First-principles data

Within DFT (PBEsol), ScGe2NbO8 (I-4) is found to have a static permittivity of 23.8. Within r2SCAN+D3(BJ)-ATM, the calcium magnesium sulfide Ca5MgS6 (C2/m) is found to have a static permittivity of 12.0.